Simulation summary

- LaFeSi$_2$ (R-3m), (11-20) face, 3.9-Å-thick slab: PBEsol mean nearest-neighbour distance 2.507 Å, slab thickness d between the centres of the outermost atoms 2.020 Å, closest atom–atom distance 2.313 Å
- Ta2CoAl3 (P63/mmc), (10-10) surface, 8.8 Å film: PBEsol mean nearest-neighbour distance 2.547 Å, slab thickness d between the centres of the outermost atoms 7.508 Å, closest atom–atom distance 2.415 Å